DFT (LDA) predicts that CdSn4Se5(100) surface (I4/m) (9.3 Å film) (remark: doubtful: it includes the strain energy of another functional's geometry) has a surface energy γ of 0.53 J m-2. DFT-PBEsol predicts that ScZrZn2(010) surface (Cmcm) (4.7 Å film) has a surface energy γ of 1.53 J m-2. DFT (r2SCAN) gives K3LaBr6(11-20) surface (R-3) (8.2 Å film) a surface energy γ of 0.16 J m-2. HISS gives Ag3ZnIn3(0001) surface (P63/mmc) (4.5 Å film) (remark: doubtful: it includes the strain energy of another functional's geometry) a surface energy γ of 0.71 J m-2. PBEsol+SOC predicts that IrCo(11-20) surface (P-6m2) (5.3 Å film) (remark: doubtful: it includes the strain energy of another functional's geometry) has a surface energy γ of 3.07 J m-2. DFT (r2SCAN) gives the (100) surface of CdZn4O5 (I-4) (11.0 Å film) a surface energy γ of 1.52 J m-2. PET-OMat-S (machine-learned potential) gives Ta6VFe(100) surface (I4/mmm) (8.9 Å film) a surface energy γ of 2.27 J m-2. DFT (LDA) predicts that Mg5Pt3(101) surface (I4/mcm) (4.7 Å film) (remark: doubtful: it includes the strain energy of another functional's geometry) has a surface energy γ of 1.39 J m-2. PET-MAD-S 1.6 (machine-learned potential) predicts that the (100) surface of TiIr2Ga (I4/mmm) (4.1 Å film) has a surface energy γ of 2.37 J m-2. N12 gives TiNbNi2Zn2(11-20) surface (P-3m1) (8.5 Å film) (remark: doubtful: it includes the strain energy of another functional's geometry) a surface energy γ of 2.26 J m-2. HISS predicts that the (11-20) surface of BaAgSi (P63/mmc) (10.9 Å film) (remark: doubtful: it includes the strain energy of another functional's geometry) has a surface energy γ of 0.76 J m-2. r²SCAN+D4 predicts that the (100) surface of GaAlP2 (C2/m) (6.4 Å film) has a surface energy γ of 0.93 J m-2. DFT (r2SCAN) predicts that Co5Cu(11-20) surface (P-6m2) (4.9 Å film) has a surface energy γ of 2.37 J m-2. DFT (r2SCAN) gives the (010) surface of Ru3NiAl6 (Amm2) (4.3 Å film) a surface energy γ of 2.00 J m-2. DFT (r2SCAN) gives Ti4CuBi2(101) surface (I4/mcm) (10.9 Å film) a surface energy γ of 1.44 J m-2. DFT-PBEsol gives CsCuAs(010) surface (C2/m) (6.2 Å film) a surface energy γ of 0.51 J m-2. optB88-vdW predicts that Ba2GaSn6(110) surface (Fm-3m) (10.8 Å film) (remark: doubtful: it includes the strain energy of another functional's geometry) has a surface energy γ of 0.48 J m-2. DFT (r2SCAN) predicts that Y5CS5(100) surface (C2/m) (11.5 Å film) has a surface energy γ of 1.38 J m-2. DFT-PBEsol gives the (10-10) surface of Ca2LaGa6 (P6/mmm) (12.7 Å film) a surface energy γ of 1.21 J m-2. DFT-PBEsol predicts that the (010) surface of K3F2Br (Immm) (13.1 Å film) has a surface energy γ of 0.20 J m-2. DFT (LDA) predicts that the (110) surface of Y2Pd2Cu3 (C2/m) (7.7 Å film) (remark: doubtful: it includes the strain energy of another functional's geometry) has a surface energy γ of 1.91 J m-2. PET-OMAD-S (machine-learned potential) gives CuGe(11-20) surface (P63/mmc) (11.3 Å film) a surface energy γ of 1.16 J m-2. hybrid DFT (HSE06) predicts that Ta2Mo5(0001) surface (R-3m) (6.4 Å film) (remark: doubtful: it includes the strain energy of another functional's geometry) has a surface energy γ of 3.36 J m-2. WC predicts that AuAg2In(100) surface (I-4m2) (4.2 Å film) (remark: doubtful: it includes the strain energy of another functional's geometry) has a surface energy γ of 1.08 J m-2. HISS predicts that Ir2Rh(001) surface (Immm) (8.1 Å film) (remark: doubtful: it includes the strain energy of another functional's geometry) has a surface energy γ of 3.66 J m-2. PET-MAD-S 1.6 (machine-learned potential) predicts that Sr2RhGa6(10-10) surface (P-3m1) (10.4 Å film) has a surface energy γ of 0.58 J m-2. DFT (r2SCAN) predicts that Cu2ZnSiO4(010) surface (C2/m) (7.0 Å film) has a surface energy γ of 0.87 J m-2. DFT-PBEsol gives CsTlZn2Sb2(11-20) surface (P-3m1) (4.5 Å film) a surface energy γ of 0.39 J m-2. DFT (LDA) predicts that the (001) surface of ScPdIn2 (Cmcm) (7.3 Å film) (remark: doubtful: it includes the strain energy of another functional's geometry) has a surface energy γ of 1.58 J m-2. DFT-PBEsol gives CrNi4(110) surface (I4/m) (11.7 Å film) a surface energy γ of 3.03 J m-2. hybrid DFT (HSE06) gives Mg2AuAg(110) surface (Fm-3m) (13.8 Å film) (remark: doubtful: it includes the strain energy of another functional's geometry) a surface energy γ of 0.93 J m-2. DFT-PBEsol predicts that ordered Hf0.5Zr0.5NbN2(11-20) surface (P3m1) (6.1 Å film) has a surface energy γ of 2.68 J m-2.